Calculated properties

Formula, Symmetry, Theory, Shortest interatomic distance [Å]
Al1 As1 Au1 Br1, No. 9, GGA-PBEsol, 2.434
Ni4 Pd1, No. 12, r²SCAN, 2.431
InAlO3, C2/m, GGA-PBE, 1.774
TiGeO4, P21/c, GGA-PBEsol, 1.882
CuAu2, C2/c, GGA-PBEsol, 2.685
ordered ZnS0.6Se0.4, No. 5, GGA-PBEsol, 2.322
W2MoN3, Cm, GGA-PBE, 2.160
Ge1 Si1 W1, No. 12, GGA-PBEsol, 2.628
La2 O6 Sc1 Y1, No. 8, LDA, 2.014
GeSiN2O, Cc, LDA, 1.629
Cu2InAlO4, C2/m, GGA-PBEsol, 1.837
Fe1 Ni6, No. 12, GGA-PBE, 2.486